## reaction 1/2 [Al(N(CH3)2)3]2(g) + Ni(CH2CHCH2)2(g) → NiAl(s) + 3 CH3NCH2(g) + 2 C2H2(g) + 3/2 H2(g) + 2 CH3(g)
RPBE//rev-vdW-DF2 results
remark: this method missed its lab check, putting depositions too far uphill
electronic energy of reaction: 8.71 eV
thermodynamic driving force as ΔG of reaction at 200 °C, each gas at 1 bar: 2.45 eV
thermodynamic driving force as ΔG of reaction at 300 °C, each gas at 1 bar: 1.34 eV
thermodynamic driving force as ΔG of reaction at 400 °C, each gas at 1 bar: 0.22 eV

## gas-phase protolysis RhCp(CO)2 + CH3C(O)OH → Rh(CH3C(O)O)(CO)2 + CpH
ωB97X-D3(BJ) results
ΔS of reaction at 1 bar and 298 K: -10.2 J/(mol K)
ΔZPE of reaction: -3.2 kJ/mol

## gas-phase ligand exchange Rh(EtCp)(cod) + AlCl3 → Rh(cod)Cl + Al(EtCp)Cl2, cod: 1,5-cyclooctadiene
r2SCAN-D4//ωB97X-D3(BJ) results
remark: not checked against measurements
molar reaction enthalpy Δ$_{r}$H at T = 298 K: 123.1 kJ/mol

## the gas-phase protolysis Pt(CH3O)(CH3)2Cp + CH3OH → Pt(CH3O)2(CH3)Cp + CH4
transition-state theory with Eckart tunneling on PBE0-D3(BJ)//ωB97X-D3(BJ) results
remark: the same calculation in ωB97M-V missed its lab check on rates; part of the path wasn't followed, so the barrier may be higher
log10 of the high-pressure-limit rate constant (cm³ molecule⁻¹ s⁻¹) at 100 °C: -35.3
log10 of the high-pressure-limit rate constant (cm³ molecule⁻¹ s⁻¹) at 200 °C: -30.9
log10 of the high-pressure-limit rate constant (cm³ molecule⁻¹ s⁻¹) at 300 °C: -28.1
log10 of the high-pressure-limit rate constant (cm³ molecule⁻¹ s⁻¹) at 400 °C: -26.0